DFT results

CoRh (space group R-3m, no. 166) by PW91 -> density of states N(E) averaged over approximately E_F ± 0.2 eV 1.583 states/eV per atom, avg. Fermi velocity v_F 3.465 10⁵ m/s, spin polarization ratio near the Fermi energy -22.97 %, maximum spin magnetic moment on a single atom 1.776 μ_B, energy relative to the P-3m1 phase 3.72 meV atom⁻¹